{"formula": "As1 Cs1 Na2 Se4", "sg": "I-42m", "xc": "PET-MAD-S 1.6+D3(BJ) (machine-learned potential)", "remark": "without LO-TO splitting", "highest-frequency Γ mode without LO–TO splitting [1/cm]": 285}
{"formula": "Ge2 Ru1", "sg": "Cmce", "xc": "PET-OMat-S (machine-learned potential)", "remark": "without LO-TO splitting", "highest-frequency Γ mode without LO–TO splitting [1/cm]": 251}
{"formula": "C14H30Cl2N4O8", "sg": "P1", "case": "at p = 2 GPa", "xc": "r²SCAN+D3(BJ)", "remark": "without LO-TO splitting", "highest-frequency Γ mode without LO–TO splitting [1/cm]": 3493}
{"formula": "Co1 Cu5", "sg": "P2/m", "xc": "EAM (force field)", "remark": "without LO-TO splitting", "highest-frequency Γ mode without LO–TO splitting [1/cm]": 286}
{"formula": "V2Ir", "sg": "I4/mmm", "xc": "PET-OMat-S (machine-learned potential)", "remark": "without LO-TO splitting", "highest-frequency Γ mode without LO–TO splitting [1/cm]": 340}
{"formula": "PtNi2CuAl4", "sg": "P4mm", "xc": "hybrid DFT (HSE06)", "remark": "without LO-TO splitting", "highest-frequency Γ mode without LO–TO splitting [1/cm]": 370}
{"formula": "Cu1 F6 Hf1", "sg": "R-3", "xc": "SevenNet-0 (machine-learned potential)", "remark": "without LO-TO splitting", "highest-frequency Γ mode without LO–TO splitting [1/cm]": 588}
{"formula": "Al1 Co2 Mo1", "sg": "Fm-3m", "xc": "EAM (force field)", "remark": "without LO-TO splitting", "highest-frequency Γ mode without LO–TO splitting [1/cm]": 284}
{"formula": "C2 Cr1 N2 Nb3", "sg": "P3m1", "xc": "PET-OMat-S (machine-learned potential)", "remark": "without LO-TO splitting", "highest-frequency Γ mode without LO–TO splitting [1/cm]": 686}
{"formula": "Pb4 S1 Se1 Te2", "sg": "P4/mmm", "xc": "SevenNet-l3i5 (machine-learned potential)", "remark": "without LO-TO splitting", "highest-frequency Γ mode without LO–TO splitting [1/cm]": 135}
{"formula": "Cu3 Pb1 Se2 Te2", "sg": "Fmm2", "xc": "DFT (PBEsol)", "remark": "without LO-TO splitting", "highest-frequency Γ mode without LO–TO splitting [1/cm]": 210}
{"formula": "Au1 Mo1", "sg": "Pm-3m", "xc": "SevenNet-l3i5 (machine-learned potential)", "remark": "without LO-TO splitting", "highest-frequency Γ mode without LO–TO splitting [1/cm]": 150}